Calculated properties

We ran DFT-r2SCAN on AgAuF2 (space group I-42d) and found that its E_f is -0.7 eV atom⁻¹.
When bismuth antimonide (BiSb) (space group Fm-3m) is calculated with r2SCAN+rVV10, the E_f is 0.0 eV atom⁻¹.